Computed values

When a lone Co adatom on the Au-alloyed Cu(111) surface, with Au in 25% of top-layer sites is calculated with r²SCAN+rVV10 (remark: this method missed its lab check on metal adatoms; the added element's arrangement is assumed), the adsorption energy relative to the free atom (negative = bound) is -3.131 eV. We ran GGA-PBEsol on a Zr adatom on Mo(100) (remark: the same calculation in r2SCAN+rVV10 missed its lab check on metal adatoms) and found that its adsorption energy relative to the free atom (negative = bound) is -7.588 eV. We ran GGA-PBEsol on a single Ta adatom on monolayer WS2 (remark: the same calculation in r2SCAN+rVV10 missed its lab check on metal adatoms; a closer site of lower spin may have been missed; the adatom is metastable, as it's lower once it enters or rearranges the surface) and found that its adsorption energy relative to the free atom (negative = bound) is -2.783 eV. When In/TaC(100) (single adatom, bare surface) is calculated with rev-vdW-DF2 (remark: the same calculation in r2SCAN+rVV10 missed its lab check on metal adatoms), the adsorption energy relative to the free atom (negative = bound) is -2.278 eV. When an isolated manganese adatom on the (111) surface of iridium subjected to 3% tensile biaxial strain is calculated with r²SCAN+rVV10 (remark: this method missed its lab check on metal adatoms; the program warned about an electronic state), the adsorption energy relative to the free atom (negative = bound) is -4.162 eV. When a single Ge atom adsorbed on the bare (001) surface of W2N in the tetragonal β-Mo2N structure is calculated with r²SCAN+rVV10 (remark: not checked against measurements; the slab's magnetism may be an artefact; the surface is metastable, as it has a lower form), the adsorption energy relative to the free atom (negative = bound) is -5.623 eV. When a Cl adatom on Au(100) is calculated with RPBE (remark: not checked against measurements), the adsorption energy relative to the free atom (negative = bound) is -2.292 eV. We ran GGA-PBEsol on an In adatom on Nb(110) (remark: the same calculation in r2SCAN+rVV10 missed its lab check on metal adatoms) and found that its adsorption energy relative to the free atom (negative = bound) is -3.014 eV. When a single Hf adatom on monolayer MoSe2 is calculated with GGA-PBEsol (remark: the same calculation in r2SCAN+rVV10 missed its lab check on metal adatoms; the adatom is metastable, as it's lower once it enters or rearranges the surface; functionals disagree on its spin), the adsorption energy relative to the free atom (negative = bound) is -2.552 eV. We ran r²SCAN+rVV10 on a single Zn adatom on Rh(111) (remark: this method missed its lab check on metal adatoms; the slab's magnetism may be an artefact) and found that its adsorption energy relative to the free atom (negative = bound) is -2.099 eV. We ran rev-vdW-DF2 on a single F adatom on bare CoSi2(111), ending in a Si-Co-Si trilayer (remark: not checked against measurements) and found that its adsorption energy relative to the free atom (negative = bound) is -4.890 eV. When a single P adatom on Re(0001) is calculated with RPBE (remark: not checked against measurements), the adsorption energy relative to the free atom (negative = bound) is -4.823 eV. We ran r²SCAN+rVV10 on a single Si adatom on Ag(100) (remark: not checked against measurements) and found that its adsorption energy relative to the free atom (negative = bound) is -4.088 eV. When a single Zr adatom on 1L-MoTe2 is calculated with rev-vdW-DF2 (remark: the same calculation in r2SCAN+rVV10 missed its lab check on metal adatoms; a closer site of lower spin may have been missed), the adsorption energy relative to the free atom (negative = bound) is -2.423 eV. When one Cr adatom on a θ-TaN(0001) slab whose next N layer is wholly NH is calculated with RPBE (remark: the same calculation in r2SCAN+rVV10 missed its lab check on metal adatoms; an idealized termination), the adsorption energy relative to the free atom (negative = bound) is -1.842 eV. We ran RPBE on an isolated tungsten adatom on the (111) surface of aluminum subjected to 1.5% tensile biaxial strain (remark: the same calculation in r2SCAN+rVV10 missed its lab check on metal adatoms) and found that its adsorption energy relative to the free atom (negative = bound) is -3.969 eV. When an adsorbed Co monomer on N-modified Ru(0001) (¼ ML N) is calculated with GGA-PBEsol (remark: the same calculation in r2SCAN+rVV10 missed its lab check on metal adatoms; the added element's arrangement is assumed), the adsorption energy relative to the free atom (negative = bound) is -4.496 eV. We ran RPBE on a single C adatom on bare WC(0001), ending in W (remark: not checked against measurements) and found that its adsorption energy relative to the free atom (negative = bound) is -6.846 eV. We ran RPBE on a single Co adatom on Pt(111) under 1.5% of biaxial tension (remark: the same calculation in r2SCAN+rVV10 missed its lab check on metal adatoms; the program warned about an electronic state) and found that its adsorption energy relative to the free atom (negative = bound) is -3.528 eV. We ran r²SCAN+rVV10 on a single Fe adatom on bare InAs(110) (remark: this method missed its lab check on metal adatoms; the adatom is metastable, as it's lower once it enters or rearranges the surface; it lies within the top layers, so is no ordinary adatom; functionals disagree on its spin) and found that its adsorption energy relative to the free atom (negative = bound) is -2.598 eV. We ran rev-vdW-DF2 on a single Si adatom on monolayer h-BN (remark: not checked against measurements) and found that its adsorption energy relative to the free atom (negative = bound) is -0.743 eV. We ran rev-vdW-DF2 on Os adatom on bare TiN(111), Ti-terminated (remark: the same calculation in r2SCAN+rVV10 missed its lab check on metal adatoms; the program warned about an electronic state) and found that its adsorption energy relative to the free atom (negative = bound) is -8.090 eV. When a single Mg adatom on 1L-WSe2 is calculated with HSE06+D3(BJ)//r²SCAN+rVV10 (remark: the same calculation in r2SCAN+rVV10 missed its lab check on metal adatoms; D3's coefficients switch near this geometry), the adsorption energy relative to the free atom (negative = bound) is -0.414 eV. We ran RPBE on a N adatom on Zr(0001) (remark: not checked against measurements; the adatom is metastable, as it's lower once it enters or rearranges the surface; the program warned about an electronic state; the slab's magnetism may be an artefact) and found that its adsorption energy relative to the free atom (negative = bound) is -7.751 eV.